Compound	Space group	Case	Method	Result
trigonal Cl1 Sb1 Te1	P3m1	free-standing 2D crystal, 2 monolayers	r2SCAN+D3(BJ)	hole effective mass (harmonic mean over directions) 1.070 m0
perovskite gadolinium scandium oxide	-	-	DFT (r2SCAN)	largest local magnetic moment (spin contribution) 6.754 μB
tetragonal Co2 N2 Sr1	I4/mcm	(100) surface plane, 6.0 Å thick film	PET-OMat-S (machine-learned potential)	surface energy σ 1.74 J/m2
tetragonal Ir1 Ru2 Si3	P4/mmm	(110) surface plane, 10.4 Å thick film	TM	DOS within ~0.2 eV of E<sub>F</sub> 0.290 states/eV per atom